CsCuZrSe3 in Cmcm, orthorhombic
functional: an optimally tuned hybrid with spin-orbit coupling
calculated energy gap: 1.29 eV

Mg3Mo2O9 in Pnma, orthorhombic
functional: r²SCAN
volume: 14.1 A^3/atom

Gd10Lu3Sc3O24 in R3
functional: an estimate of Ce³⁺'s light (r2SCAN+U ΔSCF and a learned potential's force constants)
Ce(III) luminescence Stokes shift (est.): 0.54 eV
est. emission FWHM per band (Ce³⁺ doublet, 300 K): 316 meV

Mg2Sc2O5 in Pbam, orthorhombic
functional: r²SCAN
calculated E_g (direct): 3.90 eV

Tl2Se in P63/mmc, hexagonal
functional: r2SCAN+rVV10
E_exfol: 21.0 meV/Å²
exfoliation energy per unit area without the van der Waals term: 5.9 meV/Å²

Hf3ZrC4 in Pm-3m
functional: r²SCAN
volume: 12.6 A^3/atom

(SF6)(F2) in R-3, rhombohedral
functional: HSE
calculated E_g (direct): 7.14 eV

Mg2Al2Te2Se3 in P-3m1, trigonal
functional: r2SCAN+rVV10
net magnetic moment μ: 0.00 μ_B/atom